First-principles data

Task: estimate the HSE06 on r2SCAN geometries result for a Zn atom (bonded to 4 O and 1 H; to 5 O without the defect; 1.84 Å from the defect) at an O vacancy holding one H (charge -1; as H on metal; the missing O was bonded to 1 In, 1 Ga and 1 Zn; nearest metals Ga at 1.8 Å, Zn at 1.9 Å, In at 2.6 Å, Ga at 2.8 Å and Ga at 3.4 Å) in a-InGaZnO₄ at a low density of 5.53 g/cm³ (remark: such values missed their lab check; a learned potential made the glass; metals trap two of the electrons, and in HSE06 such forms are almost never as stable as charge +1).
Answer: C_Q (e²qQ/h) of ⁶⁷Zn 23.3 MHz

Task: estimate the DFT-PBEsol result for 5-atom W cluster on the Ir(111) surface (prior to any reaction with the substrate) (remark: the same calculation in r2SCAN+rVV10 missed its lab check).
Answer: energy of the heaped or upright form less the flat-lying form 1.22 eV

Task: estimate the rev-vdW-DF2//r2SCAN+rVV10 result for the etch step (*Si)2(*SiI)SiI + I2(g) → (*Si)2SiI2 + *SiI2 (I2 breaking the Si-Si dimer bond) on Si(100)-(2×1):I with one I on each dimer atom (1.18 nm² surface cell) (remark: not checked against measurements; includes the strain of a crowded layer).
Answer: adsorption energy E_ads prior to reaction, with negative values for exothermic adsorption -0.36 eV

Task: estimate the rev-vdW-DF2 result for the reaction Pt(MeCp)(CH3)3* → Pt(cyclo[C(CH2)CHCHCHCH])(CH3)3* + H* on Si-terminated PtSi(011) (axes b < a < c).
Answer: dTS(C-H), breaking bond 1.60 Å, modulus of the imaginary harmonic frequency of the transition structure on a rigid slab 759 cm^-1, net adsorbate charge at the transition state from Bader analysis -0.65 e and ΔZPE‡ (forward) -0.18 eV

Task: estimate the ωB97M-V//ωB97X-D3(BJ) result for the gas-phase DI process e⁻ + C₂HF₃ → 2e⁻ + CF₂⁺ + CHF (parent molecule: trifluoroethylene).
Answer: thermodynamic energy threshold E_thr at 0 K 15.91 eV

Q: What does r2SCAN+rVV10//rev-vdW-DF2 give for HN(CH₃)₂ on the (111) surface of molybdenum (remark: the same calculation in rev-vdW-DF2 missed its lab check on binding energies)?
A: The adsorption free energy in the harmonic approximation at 200 °C and 10 Pa is -0.22 eV, the adsorption free energy in the harmonic approximation at 300 °C and 10 Pa is 0.02 eV and the adsorption free energy in the harmonic approximation at 400 °C and 10 Pa is 0.26 eV.

Task: estimate the transition-state theory on ωB97M-V//PBE0-D3(BJ) result for the gas-phase reaction S(NEtMe)2 → SH(NEtMe) + MeN=CHMe (remark: not checked against measurements).
Answer: log10 k_uni (s⁻¹) in the high-pressure limit at 200 °C -29.1, log10 k_uni (s⁻¹) in the high-pressure limit at 300 °C -21.7 and log10 k_uni (s⁻¹) in the high-pressure limit at 400 °C -16.4

Q: What does transition-state theory on rev-vdW-DF2//r2SCAN+rVV10 give for the reaction [C5H14NSi]* + Hf(NEtMe)4 → NEtMe* + [C5H14NSi]Hf(NEtMe)3* (Hf(NEtMe)4 = tetrakis(ethylmethylamido)hafnium) at a full inhibitor layer of (dimethylamino)trimethylsilane (bound by SiMe3(NMe2) → SiC5H14N* + ½ H2; 2.0 per nm²) on bare W(110) surface (at a gas pressure of 10 Pa, in a 1.48 nm² simulation cell) (remark: not checked against measurements; from a constrained structure, not a true saddle; its electronic state is in doubt; with estimated vibrations)?
A: The log10 k_fwd (k_fwd in s⁻¹, adsorbed reactant) at 250 °C is -14.5.

Q: What does DFT (r2SCAN) give for an In atom (bonded to 5 O; 3.28 Å from the defect) at interstitial H (charge -1; as H on metal; nearest metals In at 1.8 Å, Ga at 2.2 Å, Zn at 2.3 Å, In at 3.1 Å and In at 3.3 Å) in a-InGaZnO (In:Ga:Zn = 3:1:2) (remark: such values missed their lab check, which had only other elements; a learned potential made the glass; usually not the lowest form at this charge; the sign means little, as η is near 1)?
A: The ¹¹⁵In quadrupolar coupling constant C_Q is -160 MHz and the ηQ is 0.93.

Task: estimate the DFT (r2SCAN) result for a freestanding 2.87-nm-thick (100)-oriented thin film of NiSi₂ (nickel silicide) in Fm3̄m, #225 (atomic layers: 21, termination: Si on both faces).
Answer: relaxed interlayer spacing d_1,2 (layers numbered from the top) 1.498 Å, relaxed interlayer spacing d_2,3 (layers numbered from the top) 1.246 Å and relaxed interlayer spacing d_3,4 (layers numbered from the top) 1.351 Å

Q: What does DD-PBE0 on HSE06 geometries give for the Nᵢ defect in β-Ga₂O₃ (charge 0, spin 1/2, about C1 symmetry, nucleus: Ga with 1 N at 1.94 Å and 5 O at 1.95 to 2.15 Å, 1.94 Å from the atom with the most spin) (remark: the isotropic part lacks core polarization)?
A: The isotropic hf interaction constant a of ⁶⁹Ga is -111 MHz and the axial hyperfine coupling constant b of ⁶⁹Ga (with A∥ = a + 2b) is 2.08 MHz.

Q: What does rev-vdW-DF2 give for cyclo[CH(Si)CHCHCHCH] adsorbed on Si-terminated HfSi(210) (axes b < c < a)?
A: The shortest adsorbate-surface Si-Si bond length is 2.44 Å, the d(Si_ads–Hf_surf), shortest is 2.63 Å, the d(C_ads–Hf_surf), shortest is 2.64 Å, the internal Si-C bond length of the adsorbate is 2.01 Å and the r_max(C–C), adsorbate-internal bonds is 1.47 Å.